First-principles data

## wurtzite AlN in P63mc, #186, substitutional B on the Al site paired with the N vacancy (B_Al–V_N), charge +2, spin 1/2, about Cs symmetry, nucleus: N with 4 Al at 1.84 to 1.91 Å, 1.84 Å from the atom with the most spin, mean of 2 alike
PBEsol on HSE06 geometries results
¹⁴N isotropic hyperfine coupling constant: 5.73 MHz
¹⁴N anisotropic hyperfine constant b (A∥ = a + 2b): 1.54 MHz
quadrupolar coupling constant CQ for nitrogen-14: 0.35 MHz
net spin within the atom's Voronoi cell: 0.032 electrons